{"formula": "O17P6Sr2", "sg": "#4", "xc": "r²SCAN", "remark": "without LO-TO splitting", "top optical phonon [cm-1]": 1340}
{"formula": "SmIO5", "sg": "C2/c", "xc": "HSE", "remark": "without LO-TO splitting", "top optical phonon [cm-1]": 848}